DFT results

| Compound | Symmetry | Case | Functional | Remark | Result |
|---|---|---|---|---|---|
| free-standing defect-free H-phase MoS2 monolayer with one Ru adatom, at 2% biaxial tensile strain | - | - | HSE06+rVV10 on r²SCAN+rVV10 geometries | the same calculation in r2SCAN+rVV10 missed its lab check | E_b at the lowest-energy site, relative to the free atom (positive = bound) 2.62 eV; transition-state energy relative to the isolated atom, for passage through the sheet -0.80 eV |
| TaSi2 | P6222 | Li migration by the vacancy mechanism, on Si's site, paired with a vacancy of Si | PBEsol on r²SCAN geometries | not checked against measurements; a lower, disordered structure isn't counted | solute–vacancy binding energy (positive = attractive) -0.12 eV |